Simulation summary

Task: estimate the r²SCAN result for Ag7Li [Fm-3m].
Answer: net magnetic moment μ 0.0 μB per atom

Task: estimate the HSE result for ordered Ba0.5Sr0.5O [Pmmn].
Answer: net magnetic moment μ 0.0 μB per atom

Q: What does r²SCAN give for PtBa2 [P-3m1]?
A: The electron-phonon resistivity at 300 K is 21 uOhm cm.

Q: What does r2SCAN+rVV10 give for K2MnTe2 [Ibam]?
A: The E_form is -1.1 eV/atom.

Task: estimate the r2SCAN+rVV10 result for NaBa4Nb3S12 [P1].
Answer: E_form -1.7 eV/atom

Task: estimate the PBEsol with the coupling to phonons result for Al2GaY5Si7 [P-6m2].
Answer: electronic heat capacity coefficient γel 23.25 mJ/(mol K²)

Task: estimate the r2SCAN+rVV10 result for SnPb3S3I2 [P3m1].
Answer: E_hull (compound itself excluded from the hull) 44 meV atom⁻¹

Task: estimate the PET-MAD, harmonic (on a structure that the potential relaxed and DFT didn't) result for Sn4In2ScTh [I4/mmm] (element: Sc).
Answer: minimum optical mode frequency at Γ from a machine-learning force field (MLFF, imaginary modes negative) -18 1/cm, ω_max(Γ) (MLIP, no LO-TO splitting) 155 1/cm, lowest vibrational wavenumber among modes that double the unit cell (machine-learned force field, negative when imaginary) -39 1/cm, wavenumber of the largest imaginary mode from a machine-learned force field (written as negative, 0 if absent) -39 1/cm and MLIP maximum phonon frequency 155 1/cm